When an O atom (neighbours Ga at 1.89 Å (which has 4 O), Zn at 2.05 Å (3 O), In at 2.18 Å (6 O), Zn at 2.23 Å (4 O); 3.64 Å from the defect) at an O vacancy holding one H (charge +1; as H on metal; the missing O was bonded to 2 Ga and 1 Zn; nearest metals Ga at 1.8 Å, Zn at 2.0 Å, Ga at 2.8 Å, Zn at 3.2 Å and In at 3.3 Å) in am-InGaZnO₄ is calculated with HSE06 on r²SCAN geometries (remark: such values missed their lab check; a learned potential made the glass), the quadrupole coupling C_Q of ¹⁷O is 2.44 MHz and the field-gradient asymmetry η is 0.85. When the gas-phase reaction ZnH(OSiMe3) → ZnH + OSiMe3 is calculated with a collision-limit estimate on PBE0-D3(BJ) (remark: not checked against measurements), the log10 of an upper bound on the high-pressure rate constant in s⁻¹ (200 °C) is -29.4, the log10 of an upper bound on the high-pressure rate constant in s⁻¹ (300 °C) is -21.2 and the log10 of an upper bound on the high-pressure rate constant in s⁻¹ (400 °C) is -15.4. When the band of the Hf-N stretch of N bonded to two C and Hf (mixed with the rock of CH3 bonded to C; skeletal bend at N bonded to two C and Hf; 3 modes per cell) at the reacting site after the step Si-H* + Hf(NEtMe)4 → Si-Hf(NEtMe)3* + HNEtMe on H/Si(100)-(2×1) at 1 ML coverage (one H on each dimerized Si) (1.2 nm² cell) is calculated with GGA-PBEsol (remark: not checked against measurements; the product may have lower forms; rough, from few k-points), the infrared intensity (per cell, summed over both in-plane directions) is 110 km/mol. We ran r²SCAN+rVV10 on (1,3-cyclohexadiene)(p-cymene)ruthenium adsorbed on Cu₂O(100) with a bridging OH density of 5.6 nm⁻², as a model of the native oxide on Cu (1.43 nm² cell) (remark: not checked against measurements; crowded by its periodic images) and found that its molecular adsorption energy (negative if bound) is -1.30 eV. When a freestanding 3.08-nm-thick (100)-oriented thin film of iridium (Fm3̄m) (16 atomic layers) is calculated with r²SCAN (remark: not checked against measurements), the excess energy over the bulk crystal (0 K) is 0.181 eV/atom and the excess energy per nominal surface area (0 K) is 3.12 J/m². We ran LAK on r²SCAN geometries on a Ga atom (neighbours O at 1.82, 1.85 and 1.94 Å; H at 1.64 Å; nearest metal Ga at 2.92 Å; 1.64 Å from the defect) at an O vacancy holding one H (charge 0; as H on metal; the missing O was bonded to 2 Ga and 1 Zn; nearest metals Ga at 1.8 Å, Zn at 2.0 Å, Ga at 2.9 Å, Zn at 3.0 Å and Zn at 3.1 Å) in amorphous gallium zinc oxide with an atomic Ga:Zn ratio of 1:1 (remark: not checked against measurements; a learned potential made the glass; the isotropic part lacks core polarization; this form is never the stable one in HSE06) and found that its isotropic ⁶⁹Ga hyperfine coupling is 112 MHz, its principal ⁶⁹Ga hyperfine value (smallest in size) is 105 MHz, its principal ⁶⁹Ga hyperfine value (middle in size) is 106 MHz and its principal ⁶⁹Ga hyperfine value (largest in size) is 126 MHz. We ran transition-state theory on r²SCAN+rVV10 (no better than guessing on published processes) on the initial uptake of tetrakis(dimethylamido)molybdenum after the inhibitor (dimethylamino)trimethylsilane (100 Pa; a layer with a one-molecule gap in each cell wherever it stays) on uncovered W(110) vs. NH₂/NH-terminated amorphous Si₃N₄ (4.3 and 4.3 per nm² respectively) (precursor at 10 Pa) (remark: this method missed its lab check on sticking probabilities; first steps on ideal surfaces, not a film's selectivity; one patch of a glass that a learned potential made; the reference surface relaxed to a lower form; the slab has a lower form; this approach missed its lab check on selectivity; uptake on W(110) may be too high) and found that its log10 of the uptake rate on W(110) over that on Si3N4 (150 °C) is 5.5, its log10 of the uptake rate on W(110) over that on Si3N4 (250 °C) is 5.7 and its log10 of the uptake rate on W(110) over that on Si3N4 (350 °C) is 5.9. When the Ca-C pair (Ca(Al)–C(O)) in alpha-alumina (charge +1, C1 symmetry, local vibrational mode: the highest of 2) is calculated with r²SCAN (remark: its lab check passed, but had no case like this), the isotope shift of the harmonic wavenumber (¹³C in place of ¹²C at the defect's C) is -24.8 cm-1. When a substitutional Si impurity at the N site in wurtzite aluminum nitride (P6₃mc) (charge +1, spin 1, about Cs symmetry, nucleus: Al with 4 N at 1.86 to 1.93 Å, 4.7 Å from the atom with the most spin, mean of 2 alike) is calculated with HSE, the net spin on the atom (in its Voronoi cell) is 0.008 electrons, the net s spin on the atom (in its PAW sphere) is 0.001 electrons, the net p spin on the atom (in its PAW sphere) is 0.004 electrons and the net d spin on the atom (in its PAW sphere) is 0.002 electrons. We ran BEEF-vdW on rev-vdW-DF2 geometries on an ordered monolayer of the silanetriol C11H26O3Si (O-H* + R-Si(OH)3 → O-Si(OH)2R* + H2O, R = undecyl) on OH-terminated α-quartz SiO₂(0001) with 9.7 geminal OH groups per nm² (remark: this kind of calculation missed its lab check; the silanes aren't cross-linked; at one density or more, includes a rearrangement of the surface) and found that its packing density with the lowest energy per molecule (out of 3.25 and 4.87) is 3.25 molecules/nm². When the removal of one surface atom as AlO(g) on initially bare Al(100), after adsorbing 6.3 O per nm² (1.27 nm² cell) is calculated with rev-vdW-DF2//r²SCAN+rVV10 (remark: not checked against measurements; a rebuilt layer, which a real surface needn't reach; an upper bound), the removal energy (at the easiest site found, with any ligands taken from the surface) is 6.19 eV. We ran r²SCAN+rVV10 on polar orthorhombic ZrO₂ (space group Pca2_1) with compensating V_O on 3.12% of O sites and Y on 12.5% of cation sites, the dopants filling adjacent cation planes normal to the b axis in turn (stress-free, Zr28Y4O62 cell, uniform polarization reversal through the tetragonal structure) (remark: not checked against measurements; the polar phase is strongly distorted; includes an atom's hop to another site) and found that its switching barrier is 10.7 meV per formula unit and its energy of the reversed state relative to the start, with the dopants left in place is 0.0 meV per formula unit. When HfCl4 adsorbed on a full inhibitor layer of acetylacetone (enol) (bound by Hacac → C5H7O2* + ½ H2; 2.7 per nm²), less one molecule per cell, on clean tungsten (110) surface (1.48 nm² cell) is calculated with transition-state theory on r²SCAN+rVV10 (remark: not checked against measurements; with estimated vibrations), the Arrhenius activation energy of molecular desorption (250 °C) is 2.93 eV, the log10 of the prefactor of molecular desorption in s⁻¹ (250 °C) is 18.3, the log10 of the rate constant of molecular desorption in s⁻¹ (150 °C) is -16.7, the log10 of the rate constant of molecular desorption in s⁻¹ (250 °C) is -10.0 and the log10 of the rate constant of molecular desorption in s⁻¹ (350 °C) is -5.4. We ran harmonic transition-state theory on RPBE//rev-vdW-DF2 on cyclo[CCH(O)CH₂CH₂CCHCHCH]* → cyclo[C(O)CCHCHCHCCH₂CH₂]* + H* on Rh(211) and found that its log10 of the forward rate constant in s⁻¹ (200 °C) is 8.3, its log10 of the forward rate constant in s⁻¹ (300 °C) is 9.3, its log10 of the forward rate constant in s⁻¹ (400 °C) is 10.0 and its log10 of the backward rate constant in s⁻¹ (300 °C, per site at unit coverages) is 5.1. We ran PBE0-D3(BJ)/SMD//B3LYP-D4 with no outer waters on the reaction of [IrCl₂(H₂O)₄]⁺ with Cl⁻ in water to give dissolved [IrCl₃(H₂O)₃] and H₂O (remark: the same calculation in ωB97M-V/SMD missed its lab check; the method's mean absolute error on like measurements is 8.8 log units) and found that its log10 of the binding constant at 25 °C is 13.1. We ran B2GP-PLYP-D3(BJ)//ωB97X-D3(BJ) on the gas-phase dissociative electron attachment e⁻ + HfCp2F2 → HfCp2F + F⁻ (remark: not checked against measurements) and found that its thermochemical threshold energy at 0 K is 2.92 eV. When a C atom (bonded to 3 H and N; 2.8 Å above the adsorbate-free surface's top heavy atom; one of 4 alike) of intact adsorbed Sn(NMe2)4 on bare Mo(110) (coverage 0.89 per nm²) is calculated with PBEsol ΔSCF on r²SCAN+rVV10 geometries (remark: its lab check passed, but had no case like this; at best metastable, as a reacted form is lower), the core-level C 1s binding energy (from the Fermi level, calibrated to one measured line) is 285.23 eV. When the vacancy-F pair (Va(N)–F(O)) in disilicon dinitride oxide (Cmc2₁) (in its lowest form at each charge) is calculated with r²SCAN (remark: not checked against measurements), the transition level above valence band (-1/-2) is 4.30 eV, the pressure coefficient of the transition level's height above the valence band (-1/-2) is 32 meV/GPa and the pressure coefficient of the transition level's depth below the conduction band (-1/-2) is 35 meV/GPa. We ran harmonic transition-state theory on RPBE//rev-vdW-DF2 on the reaction CH2NH* → CH2* + NH* on Al/Sc-terminated Al3Sc(111) and found that its log10 of the forward rate constant in s⁻¹ (200 °C) is 2.6, its log10 of the forward rate constant in s⁻¹ (300 °C) is 4.5, its log10 of the forward rate constant in s⁻¹ (400 °C) is 5.9, its log10 of the backward rate constant in s⁻¹ (300 °C, per site at unit coverages) is -4.9 and its log10 of the reaction probability per collision from the gas (300 °C) is -2.0. When an O atom (bonded to 1 In, 1 Ga and 1 Zn; 3.84 Å from the defect) at an O vacancy (charge +2; the missing O was bonded to 1 In, 1 Ga and 1 Zn; nearest metals Zn at 1.7 Å, Ga at 2.0 Å, In at 2.3 Å, Ga at 2.6 Å and Ga at 2.8 Å) in amorphous indium gallium zinc oxide with an atomic ratio of In:Ga:Zn = 1:3:2 is calculated with LAK on r²SCAN geometries (remark: such values missed their lab check; a learned potential made the glass), the quadrupole coupling C_Q of ¹⁷O is 5.56 MHz. We ran rev-vdW-DF2//r²SCAN+rVV10 on the ligand transfer F* + BCl3 → Cl* + BFCl2, which hands Cl to a top Si atom (originally bonded to 3 N and 1 F) on β-Si₃N₄(0001) at a coverage of 6.0 F nm⁻² plus 6.0 NH nm⁻² (1.50 nm² cell) (remark: not checked against measurements) and found that its adsorption energy before reaction (negative if bound) is -0.31 eV, its reaction energy (from the separated reactants to the separated products) is 0.03 eV, its reaction energy (from the separated reactants to the adsorbed products, before desorption) is -0.18 eV and its desorption energy of the gaseous product is 0.21 eV. When an V atom inserted into amorphous Ti₃₇Al₂₇C₃₆ (relaxed from the largest voids, mean over sites) is calculated with r²SCAN (remark: not checked against measurements; a learned potential made the glass; the glass settled further at some sites), the solution energy (against bulk V) is 0.28 eV. When the reaction Cu(hfac)(vtms)(g) + 3/2 [AlCl3]2(g) + 7/2 H2(g) → CuAl2(s) + Al(hfac)Cl2(g) + vtms(g) + 7 HCl(g) (hfac: hexafluoroacetylacetonate, vtms: vinyltrimethylsilane, SiC5H12) is calculated with optB88-vdW//rev-vdW-DF2 (remark: this method missed its lab check, putting depositions too far uphill), the electronic reaction energy is 7.06 eV, the reaction free energy with each gas at 1 bar (200 °C) is 4.77 eV, the reaction free energy with each gas at 1 bar (300 °C) is 4.30 eV and the reaction free energy with each gas at 1 bar (400 °C) is 3.84 eV. When the gas-phase dissociative electron attachment e⁻ + CoCp(CNMe) → CoCp⁻ + CNMe (CNMe: methyl isocyanide) is calculated with B2GP-PLYP-D3(BJ)//ωB97X-D3(BJ) (remark: not checked against measurements; a structure keeps a stray imaginary mode), the thermochemical threshold energy at 0 K is 1.45 eV.